First-principles data

SrGe₂Cl₆ (space group C2/m, monoclinic) by rVV10 => mean atomic volume 26.9 Å3/atom
YZrSb₂ (space group C2/m, monoclinic) by r²SCAN => mean atomic volume 27.1 Å3/atom
Ir4Ga3Ge (space group P4/mmm) by HSE06 => mean atomic volume 14.0 Å3/atom
CuBC₄N₄ (space group P4̄3m, cubic), biaxially strained by -1.6% in the (001) plane by r2SCAN+D4 => mean atomic volume 15.4 Å3/atom
Rb₄HCl₃ (space group Cmmm, orthorhombic), pressurized to 8 GPa by LDA (remark: doubtful: it relaxed to a cell whose proportions differ from the given one's by over 8%) => mean atomic volume 24.5 Å3/atom
Zr₂TiS₃H₃I₃ (space group Cm, monoclinic) by rev-vdW-DF2 => mean atomic volume 19.0 Å3/atom
Lu₂CuO₄ (space group Cmce, orthorhombic) by MACE-MPA-0 (machine-learned potential) => mean atomic volume 11.9 Å3/atom
AgPN₂ (space group I4̄2d, tetragonal), pressurized to 8 GPa by r²SCAN => mean atomic volume 10.6 Å3/atom